Ti2AlC(0001)/tetragonal PbTiO3(100) / r2SCAN+rVV10 with HSE06 band edges (remark: this method failed a lab check: a barrier's change between two metals on one substrate) / Schottky barrier height for electrons: 0.13 eV / Schottky barrier height for holes: 2.73 eV
crystalline MoAlN2–a-HfSiO4 interface, interfacial oxygen 4.5 nm⁻² / r²SCAN (remark: a learned potential made the glass; this method failed its lab check) / effective gate work function φm,eff: 5.169 eV
Si(110)–Ni3Si interface, with segregated Mo / r²SCAN / interface energy E_int: 0.58 J/m2
R-3m Al4C3(0001) on Pna21 MgGeN2(010) / r2SCAN+rVV10 with HSE06 band edges / VBO (Al4C3 − MgGeN2): 1.58 eV / CBO (Al4C3 − MgGeN2): -0.44 eV
SnTi–a-HfSiO4 interface / r²SCAN (remark: a learned potential made the glass) / vacuum work function of the separated metal slab: 4.235 eV / unrelaxed work of separation: 0.636 J/m2
I-42d CuBSe2(101) on Pmc21 ScAlN2(100) [wurtzite (11-20)] / r2SCAN+rVV10 with HSE06 band edges / VBO (CuBSe2 − ScAlN2): 0.63 eV / CBO (CuBSe2 − ScAlN2): -1.23 eV
Si0.75Ge0.25 on (110) Si with As substitution for either Ge or Si at the interface, 0.6·10¹⁴ at./cm² / r²SCAN (remark: the alloy is an ordered stand-in) / segregation energy from bulk Si: -0.03 eV / energy to transfer the dopant from the Si0.75Ge0.25 interior to the interface: 0.03 eV
InAlAs2(001)–PdBi2 interface / r²SCAN / interface energy E_int: 0.75 J/m2
C2/c Ba2ZnO3(001) on F-43m GaAs(100) / r2SCAN+rVV10 with HSE06 band edges / VBO (Ba2ZnO3 − GaAs): -2.55 eV / CBO (Ba2ZnO3 − GaAs): 0.61 eV
AlN(000-1)–HfNi2Ga interface / r2SCAN with HSE06 band edges (remark: this method failed its lab check) / Schottky barrier height for electrons: 2.31 eV / Schottky barrier height for holes: 3.30 eV
ThIr5(10-10) grown on TiSi2(001) (Cmcm) / r2SCAN+rVV10 / interfacial work of separation: 4.34 J/m2 / shortest interatomic distance across the interface: 2.28 Å / work function of ThIr5 minus that of TiSi2: 1.10 eV
Al0.0625Ga0.9375As0.1875P0.8125/GaAs0.375P0.625 on Al0.75Ga0.25P(001) / HSE06 + SOC / CBO (GaAs0.375P0.625 − Al0.0625Ga0.9375As0.1875P0.8125): 0.031 eV / VBO (Al0.0625Ga0.9375As0.1875P0.8125 − GaAs0.375P0.625): -0.186 eV / calculated energy gap of Al0.0625Ga0.9375As0.1875P0.8125: 2.090 eV / calculated energy gap of GaAs0.375P0.625: 1.935 eV